Task: estimate the rev-vdW-DF2 result for Co(CO)3(NO)* → Co(CO)2(NO)* + CO* on Si-terminated CoSi2(111) (remark: the saddle is mainly another motion than the bond's breaking; a reactant or product has no intact minimum).
Answer: TS Co···C distance (bond cleavage) 1.90 Å, ν_imag of the transition state (magnitude, slab frozen) 54 cm-1, Bader charge on the adsorbate in the transition state (net) -0.32 e and ZPE correction to the forward barrier -0.04 eV

Task: estimate the rev-vdW-DF2 result for decomposition of adsorbed Co(CH2CHCH2)(CO)3 to adsorbed Co(CH2CHCH2)(CO)2 and adsorbed CO on Co/Si-terminated CoSi(100).
Answer: TS Co···C distance (bond cleavage) 3.15 Å, ν_imag of the transition state (magnitude, slab frozen) 44 cm-1, Bader charge on the adsorbate in the transition state (net) -0.55 e and ZPE correction to the forward barrier -0.02 eV

Task: estimate the rev-vdW-DF2 result for the reaction Co(CH3CH(CH2)CH3)Cl* → CoCl* + CH3CH(CH2)CH3* on Al/Co-terminated CoAl(110).
Answer: TS Co···C distance (bond cleavage) 2.41 Å, ν_imag of the transition state (magnitude, slab frozen) 87 cm-1, Bader charge on the adsorbate in the transition state (net) -0.77 e and ZPE correction to the forward barrier -0.01 eV